Mg_Hf-Si_Hf in monoclinic hafnium oxide (charge -1, spin 1/2, about C1 symmetry, nucleus: O with 1 Si at 1.72 Å and 1 Hf at 2.20 Å, with the most spin) was studied in HSE06 (remark: this charge is never the stable one), where its integrated p spin density inside the atomic PAW sphere equals 0.456 electrons.

Within HSE06, La on Hf's site next to Sc on Hf's site in HfZrO4 (Pc) (polar orthorhombic phase, Hf and Zr in alternate (001) planes, charge -1, spin 1/2, about C1 symmetry, nucleus: O with 1 O at 2.08 Å, 1 Zr at 2.09 Å, 1 Sc at 2.10 Å and 1 La at 2.31 Å, with the most spin) (remark: this charge is never the stable one) is found to have an integrated p spin density inside the atomic PAW sphere of 0.460 electrons.

Within HSE06, Y_Al-Y_Al in alpha-alumina (R-3c) (charge +2, spin 1, about C1 symmetry, nucleus: O with 4 Al at 1.88 to 2.02 Å, 2.46 Å from the atom with the most spin) is found to have an integrated p spin density inside the atomic PAW sphere of 0.094 electrons.

La_Hf-Hᵢ in zircon-type hafnium silicate (charge -1, spin 1/2, about C1 symmetry, nucleus: O with 1 Si at 1.63 Å, 1 Hf at 2.11 Å and 1 La at 2.50 Å, 1.91 Å from the atom with the most spin) was studied in HSE06 (remark: this charge is never the stable one), where its integrated p spin density inside the atomic PAW sphere equals 0.130 electrons.